Q: What does DFT (PBE) give for δ′-NbN (space group P63/mmc, No. 194) (-3% (11-20) biaxial strain, out-of-plane dimension fixed)?
A: The total density of states (TDOS) at E_F is 0.189 states/eV per atom, the ⟨v_F⟩ is 5.204 10⁵ m/s, the energy relative to the unstrained structure is 50.36 meV per atom and the average in-plane stress (tensile positive) is -26.52 GPa.